Simulation summary

Formula & Symmetry & Case & Method & Remark & Zero-phonon line for hole capture in charge state +1 [eV] & Relaxation energy E$_{rel}$ (hole capture, initial charge +1) [eV] & Mean phonon energy of the q → q + 1 hole-capture transition with q = +1 [meV] & Lower bound on the HR factor for hole capture at charge +1 & Crossing-point barrier for nonradiative multiphonon hole capture by the center in charge state +1 [eV] & Luminescence band maximum for radiative capture of a hole by the defect with charge +1 [eV] \\
\hline
wurtzite cadmium selenide & P6$_{3}$mc, #186 & Sn substituting for Cd (Sn$_{\mathrm{Cd}}$) & HSE & a charge may not be stable & 1.03 & 0.48 & 20 & 23.4 & 0.16 & 0.55 \\